{"formula": "MgSc3Fe2", "sg": "P4/mmm", "case": "(110) surface, 8.8 Å film", "xc": "r²SCAN", "surface formation energy [J m⁻²]": 1.02}
{"formula": "monoclinic Sn3Ge13", "sg": "Cm, #8", "case": "Al_Sn (site 3 of 3), site fraction 1/6", "xc": "r²SCAN", "a [Å]": 14.20, "cell parameter along the b axis [Å]": 8.255, "c-axis lattice parameter [Å]": 7.146, "⟨d⟩ from the doped site to its 4 NNs [Å]": 2.475, "per-atom volume change ΔV/V0 [%]": -1.417}